DFT results

- Mo in Im-3m, F adatom on the (110) surface, surface: vicinal (5 4 -1), unreconstructed, step direction: [1-11], terrace width: 11.5 Å, coverage: 1 F per 8.1 Å of step, site: terrace center, Mo neighbors: 3 (terrace): PBEsol (remark: not checked against measurements) ΔE vs. lowest-energy terrace site 0.00 eV
- Pt in Fm-3m, H adatom on the (111) surface, (557) vicinal, no reconstruction, 13.6 Å terraces separated by close-packed, square-microfaceted A steps, one H every 8.3 Å along the step direction, bound to 1 terrace Pt midway between steps: r2SCAN+rVV10 on rescaled PBEsol geometries (remark: not checked against measurements; a single point with large forces left, so relaxing it would change the energy) ΔE vs. lowest-energy terrace site 0.00 eV
- Cu in Fm-3m, adsorbed atomic N on the (111) surface, unreconstructed, with the B step (close-packed, with a triangular microfacet), on the vicinal (332) surface with terraces 11.7 Å wide, one N per 7.6 Å of step, with N at the step, in an fcc hollow, bonded to 2 Cu of the step's edge and 1 Cu of the terrace: r2SCAN+rVV10 on rescaled PBEsol geometries (remark: not checked against measurements) ΔE vs. lowest-energy terrace site -0.26 eV